Simulation summary

CaZnGa3 [I-4m2] was studied in PBEsol, where its B_0 equals 64 GPa.
A neutral V_La center (next to 1 La, 12 Ni and 3 Y) in La3YNi8 [Cm] (pure-element reservoirs, 36-atom supercell) was studied in r²SCAN+SOC (remark: doubtful: it includes the strain energy of another functional's geometry), where its defect formation energy equals -0.12 eV.
A neutral Sb-on-Sc antisite (3-fold site) in Sc3C2Sb [P63/mmc] (36-atom cell) was studied in PBEsol, where its DOS within ~0.4 eV of E_F equals 0.420 states/eV per atom.
Y6RhTe2 [P31m] was studied in HSE06, where its DOS within ~0.4 eV of E_F equals 0.783 states/eV per atom.
Within vdW-DF-cx, NbIr [Pmma] is found to have a DOS within ~0.4 eV of E_F of 0.862 states/eV per atom.
An Al_Zn center (site 2 of 4) in Zn4SeTe3 [P3m1] (2.78% Al substitution) was studied in PBEsol, where its calculated width of the largest electronic gap close to E_F equals 0.524 eV and its calculated HOMO-LUMO energy gap ΔE_HL equals 0.000 eV.
Within SOGGA, Ti5O2 [C2/c] is found to have a DOS within ~0.4 eV of E_F of 0.670 states/eV per atom.
A freestanding sheet of HfZrSSe3 [Cm] (2-layer-thick film) was studied in HSE06+D3, where its ⟨d_NN⟩ equals 2.600 Å, its out-of-plane distance between the outermost atoms equals 9.472 Å and its mean layer spacing equals 6.311 Å.
Within r2SCAN, the PdAl3 (100) surface [Pnma] (thickness t = 10.1 Å) is found to have a ⟨d_NN⟩ of 2.507 Å, a height difference between the highest and lowest nuclei in the film of 8.404 Å and a shortest interatomic distance d_min of 2.471 Å.
V substituting for Ga (site 2 of 2) in gamma-GaSe [R3m] (25% V) was studied in PBEsol+SOC (remark: doubtful: the moment doesn't fit the electron count, so bands are partly filled on this k-mesh), where its M_tot per cell equals 2.176 Bohr magnetons, its maximum local spin moment equals 2.059 Bohr magnetons and its magnitude of the largest atomic orbital magnetic moment equals 0.036 Bohr magnetons.
Within r2SCAN, Ti2PdAl8 [P4/mmm] is found to have a DOS within ~0.4 eV of E_F of 0.451 states/eV per atom.
Within HISS, the (110) surface of La2Si2O7 [C2/m] (11.4 Å film) is found to have a calculated band gap of 6.06 eV.
An As_Zn center in ZnN6 [C2] (1 in every 4 substituted) was studied in PBEsol, where its M_tot per cell equals 1 Bohr magnetons and its maximum local spin moment equals 0.234 Bohr magnetons.
A Ta_Yb center (3-fold site) in Yb5Cu2Cd [Fmmm] (1 in every 20 substituted) was studied in AM05 (remark: doubtful), where its DOS within ~0.4 eV of E_F equals 0.679 states/eV per atom.
Ba2Ag3GaAl4 [C222] was studied in PBEsol, where its DOS within ~0.4 eV of E_F equals 0.571 states/eV per atom.
Within HSE06+D3(BJ), a W_Nb center (site 2 of 2) in PtTiNb2S8 [P3m1] (1 in every 8 substituted) is found to have a DOS within ~0.4 eV of E_F of 0.266 states/eV per atom.
Within r2SCAN, the BaAg2Al2 (100) surface [I4/mmm] (thickness t = 4.4 Å) is found to have a DOS within ~0.2 eV of E_F of 0.592 states/eV per atom.
Within PBEsol, a neutral Cu_As center in CsCuAs [C2/m] (pure-element reservoirs, 36-atom supercell) is found to have a defect formation energy of 2.03 eV.
Within SG4, the CsScGeBr6 (11-20) surface [P312] (thickness t = 10.5 Å) is found to have a conduction band minimum below the vacuum level of 3.36 eV.
Within HISS+SOC, the B4PAs2Sb (010) surface [Cm] (thickness t = 6.8 Å) is found to have a conduction band minimum below the vacuum level of 4.46 eV.
Ca2Ni4AlSi3 [C222] was studied in r²SCAN+SOC, where its DOS within ~0.4 eV of E_F equals 0.602 states/eV per atom.
Within HSE06, Ta substituting for Hf in Hf3Zn3N [Fd-3m] (1 in 12) is found to have a DOS within ~0.4 eV of E_F of 0.444 states/eV per atom.
the Sc6Zn5Sn (010) surface [Cmmm] (thickness t = 7.1 Å) was studied in HSEsol, where its electron work function equals 3.95 eV.
Sr5AgZn4 [P4/mmm] was studied in N12, where its DOS within ~0.2 eV of E_F equals 0.706 states/eV per atom.